MACE-MPA-0 (machine-learned potential) run on Sc₄YN₅ in I4/m finished: elastic constant C44 = 156.9 GPa, Poisson's ratio (Hill average) = 0.175, longitudinal speed of sound in a polycrystal = 9.016 km/s, transverse speed of sound in a polycrystal = 5.658 km/s, elastic Debye temperature = 804.8 K
DFT (r2SCAN) run on Ag₃Cu₅ in Cm finished: theoretical band gap = 0.00 eV
EAM (force field) run on CoNiFeCu in Pmm2, (001)-plane biaxial strain: +3%, cell clamped out of plane finished: energy relative to the unstrained cell = 18.88 meV/atom, mean in-plane stress, positive in tension = 8.301 GPa
DFT-PBEsol run on Y₄PAsSb₂ in P2/m, constrained to the Sc₄PAsSb₂ lattice finished: density of states within about 0.2 eV of the Fermi level = 0.182 states/eV per atom
DFT (r2SCAN) run on Ta₂W₄C₃N₃ in P3m1 finished: volume = 10.6 Å³ per atom
hybrid DFT (HSE06) run on Ag2InSeS2 in Cc finished: density of states within about 0.4 eV of the Fermi level = 0.390 states/eV per atom
DFT-PBEsol run on Y₄AlSb₅ in I4/m finished: density of states within about 0.2 eV of the Fermi level = 0.337 states/eV per atom
DFT-PBEsol run on Ti₂CoNiSi₄ in Pm finished: volume = 12.6 Å³ per atom